Computed values

| Crystal | Symmetry | Case | Theory | Remark | Result |
|---|---|---|---|---|---|
| BN | F-43m | interstitial Fe, in the lowest form on its migration path | r2SCAN | a rival form or path lies close; not checked against measurements | lowest eigenvalue of the elastic dipole tensor in charge state 0 (positive for lattice expansion) 25.3 eV; P2 (q = 0), elastic dipole tensor eigenvalue with P1 ≤ P2 ≤ P3 (positive for expansion) 48.1 eV; largest eigenvalue of the defect force-dipole tensor at charge 0 (positive when the defect expands the lattice) 48.1 eV |
| cassiterite (tin(IV) oxide) | - | Os_Sn, lowest-energy configuration for each charge state | HSE06 | the supercell may bias an open shell's anisotropy; not checked against measurements | lowest eigenvalue of the elastic dipole tensor in charge state 0 (positive for lattice expansion) -5.4 eV; P2 (q = 0), elastic dipole tensor eigenvalue with P1 ≤ P2 ≤ P3 (positive for expansion) -4.8 eV; largest eigenvalue of the defect force-dipole tensor at charge 0 (positive when the defect expands the lattice) -2.3 eV |
| sinoite (disilicon dinitride oxide) | - | Au_i, ground-state configuration along the migration path | r2SCAN | not checked against measurements | lowest principal value of the elastic dipole tensor for q = +1, EF = E_VBM (positive = expansive) 0.2 eV; P2 (principal elastic dipole components ordered P1 ≤ P2 ≤ P3, positive = expansive), q = +1, EF = E_VBM 1.1 eV; P1 in the +1 charge state for EF = Ev (elastic dipole principal values ordered P1 ≥ P2 ≥ P3, positive for dilatation of the crystal) 2.3 eV |
| 4H-carborundum | - | Sc_Si–F_i pair, lowest-energy configuration for each charge state | r2SCAN | not checked against measurements | lowest principal value of the elastic dipole tensor for q = +1, EF = E_VBM (positive = expansive) 23.8 eV; P2 (principal elastic dipole components ordered P1 ≤ P2 ≤ P3, positive = expansive), q = +1, EF = E_VBM 25.0 eV; P1 in the +1 charge state for EF = Ev (elastic dipole principal values ordered P1 ≥ P2 ≥ P3, positive for dilatation of the crystal) 31.4 eV |